According to GLLB-SC, ordered Hf0.75Zr0.25S2 (space group R-3m, no. 166) (+2.4% uniaxial strain along [1-100]) has a reciprocal of the direction-averaged inverse hole effective mass of 0.443 m_e.
According to HSEsol, RuV2 (space group P-3m1, no. 164) has a theoretical energy gap of 0.00 eV.
At the LDA level, Ga4Pd3RuSr2 (space group P-4m2, no. 115) shows a N(E) within ~0.2 eV of EF of 0.453 states/eV per atom.
At the r2SCAN level, Cu4Sc3 (space group I4/mmm, no. 139) (-1.6% biaxial strain in the (001) plane) shows a strain component in the direction normal to (001) of 1.851 %.
At the HSE06 level, Cs2NiBrCl5 (space group I4mm) (+1.2% biaxial strain in the (001) plane) shows a conduction-band effective mass of 1.17 m_e.
At the PBEsol level, ordered CdSe0.5S0.5 (space group Pmc21, no. 26) shows an atomic volume of 26.5 A^3/atom.
According to vdW-DF2, Fe4ReTi (space group F-43m, no. 216) has an E_form of -0.10 eV per atom.
At the r2SCAN level, ordered MgS0.25Te0.75 (space group R3m, no. 160) shows a min. optical phonon freq. at Γ (imag. as negative) of 32.96 cm⁻¹.